{"compound": "LaPdAl3", "space_group": "I4mm", "method": "DFT (r2SCAN)", "average Bader charge of La [e]": 1.45, "average Bader charge of Pd [e]": -2.81, "average Bader charge of Al [e]": 0.46}
{"compound": "sodium lithium thallium telluride (NaLiTl2Te2)", "space_group": "Ibam, orthorhombic", "method": "r2SCAN+rVV10", "average Bader charge of Na [e]": 0.82, "average Bader charge of Li [e]": 0.88, "average Bader charge of Tl [e]": 0.37, "average Bader charge of Te [e]": -1.22}
{"compound": "intermetallic Ta6Rh5Pt", "space_group": "Immm, orthorhombic", "method": "DFT (r2SCAN)", "average Bader charge of Ta [e]": 1.09, "average Bader charge of Rh [e]": -1.03, "average Bader charge of Pt [e]": -1.42}
{"compound": "intermetallic MgZr2Au6", "space_group": "C2/m, monoclinic", "method": "DFT (r2SCAN)", "average Bader charge of Mg [e]": 1.64, "average Bader charge of Zr [e]": 1.83, "average Bader charge of Au [e]": -0.88}
{"compound": "cesium thallium cadmium chloride (Cs3Tl3CdCl8)", "space_group": "R-3m, rhombohedral", "method": "r2SCAN+rVV10", "average Bader charge of Cs [e]": 0.86, "average Bader charge of Tl [e]": 0.74, "average Bader charge of Cd [e]": 1.23, "average Bader charge of Cl [e]": -0.75}
{"compound": "vanadium nickel arsenide (VNiAs)", "space_group": "Pnma, orthorhombic", "method": "DFT (r2SCAN)", "average Bader charge of V [e]": 1.10, "average Bader charge of Ni [e]": -0.16, "average Bader charge of As [e]": -0.95}
{"compound": "VAl", "space_group": "Cmmm", "method": "DFT (r2SCAN)", "average Bader charge of V [e]": 0.24, "average Bader charge of Al [e]": -0.24}
{"compound": "intermetallic VRu2Pt", "space_group": "P4/mmm, tetragonal", "method": "DFT (r2SCAN)", "average Bader charge of V [e]": 1.28, "average Bader charge of Ru [e]": -0.17, "average Bader charge of Pt [e]": -0.94}
{"compound": "intermetallic NiPd3", "space_group": "P63/mmc, hexagonal", "method": "DFT (r2SCAN)", "average Bader charge of Ni [e]": 0.42, "average Bader charge of Pd [e]": -0.14}
{"compound": "La2Ni4SbP3", "space_group": "P-4m2, tetragonal", "method": "DFT (r2SCAN)", "average Bader charge of La [e]": 1.55, "average Bader charge of Ni [e]": -0.14, "average Bader charge of Sb [e]": 0.04, "average Bader charge of P [e]": -0.85}
{"compound": "intermetallic YNb2Ga4", "space_group": "I4/mmm, tetragonal", "method": "DFT (r2SCAN)", "average Bader charge of Y [e]": 1.61, "average Bader charge of Nb [e]": 0.58, "average Bader charge of Ga [e]": -0.69}
{"compound": "intermetallic Y9Mg4Pt", "space_group": "P63/mmc, hexagonal", "method": "DFT (r2SCAN)", "average Bader charge of Y [e]": 0.74, "average Bader charge of Mg [e]": -0.90, "average Bader charge of Pt [e]": -3.08}
{"compound": "Fe4(PO4)3", "space_group": "C2/c", "method": "r2SCAN+U", "average Bader charge of Fe [e]": 1.66, "average Bader charge of P [e]": 3.89, "average Bader charge of O [e]": -1.53}
{"compound": "NbAu3Zn2", "space_group": "P4/mmm", "method": "DFT (r2SCAN)", "average Bader charge of Nb [e]": 1.14, "average Bader charge of Au [e]": -0.76, "average Bader charge of Zn [e]": 0.57}
{"compound": "Se", "space_group": "Cc, monoclinic", "method": "r2SCAN+rVV10", "average Bader charge of Se [e]": 0.00}
{"compound": "lanthanum copper silver germanide (La2Cu3AgGe4)", "space_group": "P-4m2, tetragonal", "method": "DFT (r2SCAN)", "average Bader charge of La [e]": 1.55, "average Bader charge of Cu [e]": -0.25, "average Bader charge of Ag [e]": -0.38, "average Bader charge of Ge [e]": -0.49}
{"compound": "Y2PdAl6", "space_group": "P-3m1", "method": "DFT (r2SCAN)", "average Bader charge of Y [e]": 1.50, "average Bader charge of Pd [e]": -2.59, "average Bader charge of Al [e]": -0.07}
{"compound": "Sc2PdS", "space_group": "Cmcm", "method": "DFT (r2SCAN)", "average Bader charge of Sc [e]": 1.62, "average Bader charge of Pd [e]": -1.64, "average Bader charge of S [e]": -1.60}
{"compound": "BaSrPtGa", "space_group": "R3m", "method": "r2SCAN+rVV10", "average Bader charge of Ba [e]": 0.93, "average Bader charge of Sr [e]": 0.92, "average Bader charge of Pt [e]": -1.69, "average Bader charge of Ga [e]": -0.16}
{"compound": "La4SbAs2", "space_group": "Cmcm, orthorhombic", "method": "r2SCAN+rVV10", "average Bader charge of La [e]": 1.38, "average Bader charge of Sb [e]": -1.80, "average Bader charge of As [e]": -1.85}
{"compound": "cesium gadolinium beryllium fluoride (CsGdBeF6)", "space_group": "P21/m, monoclinic", "method": "DFT (r2SCAN)", "average Bader charge of Cs [e]": 0.93, "average Bader charge of Gd [e]": 2.38, "average Bader charge of Be [e]": 1.78, "average Bader charge of F [e]": -0.85}
{"compound": "intermetallic ZrNi2Ga3", "space_group": "P6/mmm, hexagonal", "method": "DFT (r2SCAN)", "average Bader charge of Zr [e]": 1.60, "average Bader charge of Ni [e]": -0.61, "average Bader charge of Ga [e]": -0.13}
{"compound": "SrBAsO5", "space_group": "P3121, trigonal", "method": "DFT (r2SCAN)", "average Bader charge of Sr [e]": 1.71, "average Bader charge of B [e]": 2.44, "average Bader charge of As [e]": 2.83, "average Bader charge of O [e]": -1.40}
{"compound": "C12H26Cl2N2O2", "space_group": "P-1", "method": "r2SCAN+rVV10", "average Bader charge of C [e]": 0.19, "average Bader charge of H [e]": 0.15, "average Bader charge of O [e]": -1.19, "average Bader charge of N [e]": -1.13, "average Bader charge of Cl [e]": -0.76}
{"compound": "silver beryllium fluoride (AgBeF3)", "space_group": "C2/c, monoclinic", "method": "DFT (r2SCAN)", "average Bader charge of Ag [e]": 0.81, "average Bader charge of Be [e]": 1.78, "average Bader charge of F [e]": -0.86}
{"compound": "MnGeI4", "space_group": "C2/m, monoclinic", "method": "r2SCAN+U+rVV10", "average Bader charge of Mn [e]": 1.21, "average Bader charge of Ge [e]": 0.75, "average Bader charge of I [e]": -0.49}
{"compound": "neodymium iridium germanide (NdIr2Ge2)", "space_group": "P4/nmm, tetragonal", "method": "DFT (r2SCAN)", "average Bader charge of Nd [e]": 1.69, "average Bader charge of Ir [e]": -1.13, "average Bader charge of Ge [e]": 0.29}
{"compound": "intermetallic BaMg9Ga2", "space_group": "I41/amd, tetragonal", "method": "DFT (r2SCAN)", "average Bader charge of Ba [e]": 1.07, "average Bader charge of Mg [e]": 0.76, "average Bader charge of Ga [e]": -3.84}
{"compound": "intermetallic ZrZnAl4", "space_group": "Cmmm, orthorhombic", "method": "DFT (r2SCAN)", "average Bader charge of Zr [e]": 0.95, "average Bader charge of Zn [e]": -0.61, "average Bader charge of Al [e]": -0.08}
{"compound": "intermetallic HfTiRuIr", "space_group": "F-43m, cubic", "method": "DFT (r2SCAN)", "average Bader charge of Hf [e]": 1.67, "average Bader charge of Ti [e]": 1.50, "average Bader charge of Ru [e]": -1.17, "average Bader charge of Ir [e]": -1.99}
{"compound": "lithium protactinium telluride (Li2PaTe3)", "space_group": "C2/m, monoclinic", "method": "r2SCAN+rVV10", "average Bader charge of Li [e]": 0.90, "average Bader charge of Pa [e]": 1.91, "average Bader charge of Te [e]": -1.24}
{"compound": "intermetallic Ti2RhCu3", "space_group": "Fddd, orthorhombic", "method": "DFT (r2SCAN)", "average Bader charge of Ti [e]": 1.35, "average Bader charge of Rh [e]": -1.35, "average Bader charge of Cu [e]": -0.45}